Computed values

## Ba2Ir2SbAs in Pmc21, no. 26
r²SCAN results
atomic volume: 27.0 Å³/atom

## KMn2F6 in Ima2
r2SCAN+U results
atomic volume: 16.4 Å³/atom